{"compound": "Ca2ZnGa7", "space_group": "P-4m2", "method": "r2SCAN", "wavelength of the dip in R(λ) [nm]": 740, "reflectivity at the dip wavelength [%]": 51}
{"compound": "Sr2SnBi4", "space_group": "P-4m2", "method": "r²SCAN+rVV10", "wavelength of the dip in R(λ) [nm]": 560, "reflectivity at the dip wavelength [%]": 38}